Computed values

Q: What does DFT-r2SCAN give for O at the interface of a Σ7 (0001) twist bicrystal of hcp Ru (areal solute density 0.75 atoms/nm²) (remark: this method missed its lab check)?
A: The segregation energy from its most stable site in bulk Ru (negative if bound) (most stable site) is -1.23 eV.